Simulation summary

When C on Hf's site in monoclinic HfO2 in P21/c (neutral, C relaxed off the site, like an interstitial beside a vacancy, 1e20 defects/cm³) is calculated with HSE06 (partly with r2SCAN force constants) + T-matrix and Boltzmann transport (remark: the same calculation in r2SCAN missed its lab check; the host's anharmonic force constants fit less well than usual), the mean phonon-defect scattering rate from the mass change alone (1.5 THz) is 0.84 ns⁻¹, the mean phonon-defect scattering rate from the mass change alone (2 THz) is 2.5 ns⁻¹, the mean phonon-defect scattering rate from the mass change alone (3 THz) is 14 ns⁻¹, the mean phonon-defect scattering rate from the mass change alone (4 THz) is 38 ns⁻¹, the mean phonon-defect scattering rate from the mass change alone (6 THz) is 53 ns⁻¹ and the mean phonon-defect scattering rate from the mass change alone (8 THz) is 17 ns⁻¹.

We ran ωB97X-D3(BJ) on gaseous Hf(O)H⁺ (triplet, rearranged, cation of: hydridooxohafnium) and found that its Hirshfeld charge on the Hf atom is 1.06 e, its Hirshfeld charge on the O atom is -0.31 e, its Hirshfeld charge on the H atom is 0.25 e, its Hirshfeld spin population on the Hf atom is 1.99, its Hirshfeld spin population on the O atom is 0.01 and its Hirshfeld spin population on the H atom is 0.00.

We ran DFT-LDA on Sc-substituted rutile TiO2 with interstitial hydrogen (8-f.u. supercell, 2 Sc_Ti, 2 H_i) (lowest arrangement found, stress-free, space group P1, the ideal rutile cell's axes a ≤ b) (remark: not checked against measurements) and found that its lattice constant a is 4.496 Å, its lattice constant b is 4.728 Å, its lattice constant c is 2.988 Å, its volume per formula unit is 31.76 Å³ and its largest deviation of a cell angle from 90° is 0.4 degrees.

When the reaction [C4H9S]* + MoCl5 → Cl* + [C4H9S]MoCl4 at a full inhibitor layer of butanethiol (bound by BuSH → C4H9S* + ½ H2; 6.1 per nm²) on bare Cu(111) (1.48 nm² cell, gas at 10 Pa) is calculated with transition-state theory on r2SCAN+rVV10 (remark: not checked against measurements; a higher saddle may lie on the way; an inhibitor lifts off the surface, over an unknown barrier; from a constrained structure, not a true saddle; includes a rearrangement of the surface; the adsorbed precursor is ionized, so this holds only at about one per cell; the top may be a constrained point on the way into the layer; with estimated vibrations), the Arrhenius activation energy of the reaction from the adsorbed state (400 °C) is 2.14 eV, the log10 of the prefactor of the reaction from the adsorbed state in s⁻¹ (400 °C) is 12.4 and the log10 of the rate constant of the reaction from the adsorbed state in s⁻¹ (400 °C) is -3.7.

We ran LAK on r2SCAN geometries on a Zn atom (bonded to 4 O; 3.23 Å from the defect) at an O vacancy holding one H (charge +1; as H on metal; the missing O was bonded to 1 In and 2 Ga; nearest metals Ga at 2.1 Å, Ga at 2.4 Å, In at 2.7 Å, Zn at 3.2 Å and Zn at 3.2 Å) in amorphous oxide with a metal composition of In:Ga:Zn = 2:1:2 (remark: such values missed their lab check; a learned potential made the glass) and found that its quadrupole coupling C_Q of ⁶⁷Zn is -21.5 MHz.

When one Ar atom in organosilicate glass (SiCOH) with two methyl groups to three Si (modelled as Si27C18O45H54) (at one cell's bottleneck, centred 1.77 Å from the nearest atom of the undisturbed glass, closest contact Ar to H 2.46 Å) is calculated with transition-state theory on r2SCAN+rVV10 (remark: not checked against measurements; the glass is a bond-switching model; what the saddle joins is unconfirmed; the top is approximate, as no saddle converged; uncertain by an order of magnitude or more; a real film may be far more permeable), the log10 of the permeability in mol/(m s Pa) (that cell's, dilute gas, 25 °C) is -16.5, the log10 of the permeability in mol/(m s Pa) (that cell's, dilute gas, 200 °C) is -15.4 and the log10 of the permeability in mol/(m s Pa) (that cell's, dilute gas, 400 °C) is -14.8.

When HfNiGe in Pnma, no. 62 (r2SCAN structure, axes b < a < c) is calculated with HSE06 hybrid DFT (remark: its Fermi surface is small, so slight doping could change this greatly), the product ρλ of resistivity and mean free path (constant mean free path, along a) is 251 ×10⁻¹⁶ Ω m², the product ρλ of resistivity and mean free path (constant mean free path, along b) is 99.5 ×10⁻¹⁶ Ω m², the product ρλ of resistivity and mean free path (constant mean free path, along c) is 193 ×10⁻¹⁶ Ω m² and the product ρλ of resistivity and mean free path (constant mean free path, from the conductivity's mean over directions) is 156 ×10⁻¹⁶ Ω m².

When an H atom (of a hydroxyl; nearest O at 0.980 and 2.00 Å; its O has Zn at 1.94 Å (which has 4 O), In at 2.23 Å (6 O), Ga at 2.33 Å (5 O)) at interstitial H (charge -1; as a hydroxyl; nearest metals Zn at 2.5 Å, Ga at 2.9 Å, In at 2.9 Å, Ga at 2.9 Å and In at 3.0 Å) in amorphous oxide with a metal composition of In:Ga:Zn = 3:1:2 is calculated with LAK on r2SCAN geometries (remark: such values missed their lab check, which had only other elements; a learned potential made the glass; it may ionize in a larger cell; metals trap two of the electrons, and in HSE06 such forms are almost never as stable as charge +1), the quadrupole coupling C_Q of ²H is 0.251 MHz and the field-gradient asymmetry η is 0.01.

When ClF3 on NH2/NH-covered amorphous Si3N4 (4.3 and 4.3 per nm², respectively) (coverage 0.86 per nm², reacted: split into FCl (unbound) and 2 × F (on Si), 2 Cl-F bonds opened) is calculated with ωB97M-V//r2SCAN+rVV10 (remark: not checked against measurements; one small patch, and a learned potential made the glass; the surface is metastable, as it has a lower form; other products may be lower), the reactive adsorption energy from the gas (negative if exothermic) is -3.84 eV.

When interstitial Cu in rhombohedral Sb2Te3 in R-3m (with the pure elements as reservoirs) is calculated with HSE06 hybrid DFT (remark: an unsure finite-size correction; a lower state may be missing; not checked against measurements), the formation energy with Fermi level in mid gap is 0.45 eV, the most stable charge with Fermi level in mid gap is 1 e and the formation energy with Fermi level at valence band top (charge +1) is 0.23 eV.

When 3-hexyne adsorbed on a-TiO2 with an OH site density of 4.1 sites/nm² (1.46 nm² cell, gas at 10 Pa) is calculated with transition-state theory on ωB97M-V//r2SCAN+rVV10 (remark: not checked against measurements; one patch of a glass that a learned potential made), the log10 of the equilibrium fractional coverage by the intact molecule, ignoring reactions (250 °C) is -4.3.

We ran binary-encounter-Bethe (BEB) theory on Hartree-Fock orbitals with an ωB97M-V threshold on gaseous GeH2(vinyl) (name: dihydrido(vinyl)germanium) (remark: not checked against measurements) and found that its peak total electron-impact ionization cross section is 9.23 Å² and its electron energy at the peak of the ionization cross section is 64 eV.